DFT results

cubic Ni3VSe4 (P-43m) by DFT-r2SCAN -> E_f -0.53 eV per atom
monoclinic Na3ScU2S6 (C2/m) by DFT-r2SCAN -> E_f -1.83 eV per atom